MgSnO3 (C2/m, No. 12) was studied in r2SCAN, where its mean distance from the Sn site to its 4 nearest neighbours equals 2.024 Å.

Within r2SCAN, SnSiS2Se2 (C2, No. 5) is found to have a mean distance from the Sn site to its 4 nearest neighbours of 2.493 Å.